- gas-phase reaction Al(CH3)3 + cyclo[NHSiH2NHSiH2] → Al(NHSiH2NHSiH2CH3)(CH3)2, second reactant: a molecular model of a silazane ring of two Si; surface modeled: silicon nitride: PW6B95-D3(BJ)//ωB97X-D3(BJ) (remark: not checked against measurements; a structure keeps a stray imaginary mode) enthalpy barrier at 298 K with respect to the free reactants on the singlet potential energy surface -36.3 kJ/mol
- gas-phase silylation SiHCl3 + SiHCl3 → SiHCl2SiCl3 + HCl: PBE0-D3(BJ)//ωB97X-D3(BJ) (remark: not checked against measurements) enthalpy barrier at 298 K with respect to the free reactants on the singlet potential energy surface 247.7 kJ/mol
- the gas-phase reaction AlHF2 → AlF + HF: RPBE//PBE0-D3(BJ) (remark: the same calculation in ωB97M-V missed its lab check on main-group barriers) one-step enthalpy of activation, 298 K 271.7 kJ/mol
- the gas-phase reaction PtHMe(cod) → Pt(cod) + CH4, cod: 1,5-cyclooctadiene: CCSD(T)//PBE0-D3(BJ) (remark: not checked against measurements; the saddle lies below the separated products) Δ‡H at 298 K (one step) 112.8 kJ/mol
- gas-phase reaction MoO2Br2 + HOSiH2OSiH2OH → MoO2(OSiH2OSiH2OH)Br + HBr, second reactant: a molecular model of a pair of neighbouring silanols; surface modeled: silica: PW6B95-D3(BJ)//ωB97X-D3(BJ) (remark: not checked against measurements; a proton relay through the neighboring OH wasn't searched, and can be far lower; another of the model's groups binds in the highest saddle, which may lie too low) enthalpy barrier at 298 K with respect to the free reactants on the singlet potential energy surface 2.4 kJ/mol
- gas-phase reaction HF + Si(OCH3)(OSiH3)3 → Si(OH)(OSiH3)3 + CH3F, second reactant: a molecular model of a methoxy group; surface modeled: silica: ωB97M-V//ωB97X-D3(BJ) (remark: not checked against measurements) enthalpy barrier at 298 K with respect to the free reactants on the singlet potential energy surface 252.1 kJ/mol
- the gas-phase reaction SiH3(NEt2) + NH3 → SiH2(NH2)(NEt2) + H2: ωB97M(2)//PBE0-D3(BJ) (remark: not checked against measurements; the barrier from the reactants' complex may be much higher) ΔH‡ (298 K), one step, relative to separated reactants 147.7 kJ/mol
- the gas-phase reaction AlH2Cl → AlH + HCl: ωB97M-V//PBE0-D3(BJ) (remark: this method missed its lab check on main-group barriers) one-step enthalpy of activation, 298 K 299.9 kJ/mol